## the reaction Rh(EtCp)(CO)2(g) + 41/2 H2O2(g) → Rh(s) + 9 CO2(g) + 25 H2O(g)
ωB97M(2) with measured sublimation enthalpies results
remark: the same calculation in ωB97M-V missed its lab check
ΔH_rxn(298 K): -68.13 eV

## the reaction MoO2(acac)2(g) + 1/4 O2(g) → Mo(s) + 7/2 CH3CHO(g) + 3 CO(g), acac: acetylacetonate
ωB97M-V with measured sublimation enthalpies results
remark: this method missed its lab check
ΔH_rxn(298 K): 2.66 eV

## reaction Ru(C6H6)(chd)(g) + 3 CH3OH(g) → Ru(s) + 2 cyclo[CH2CH2CH2CH2CHCH](g) + 3 HCHO(g), chd: 1,3-cyclohexadiene
ωB97M(2) with measured sublimation enthalpies results
remark: the same calculation in ωB97M-V missed its lab check
ΔH_rxn(298 K): 0.49 eV

## reaction Ir(C2H4)2Cp(g) + 125/12 O2(g) → Ir(s) + 9 CO2(g) + 11/3 H2(g) + 17/6 H2O(g)
ωB97M-V with measured sublimation enthalpies results
remark: this method missed its lab check
ΔH_rxn(298 K): -45.07 eV